Computed values

Q: What does PET-OMAD-S (machine-learned potential) give for monoclinic CsAlSe3 in Cc (under biaxial strain of +0.8% in the (001) plane) (remark: without LO-TO splitting)?
A: The highest phonon wavenumber at q = 0 (without LO–TO splitting) is 393 1/cm.

Task: estimate the r²SCAN result for beta-Sn in I4_1/amd.
Answer: bulk resistivity at room temperature 11.4 uOhm cm
As measured, it has a resistivity of 11 μΩ cm (body-centered tetragonal, 293 K).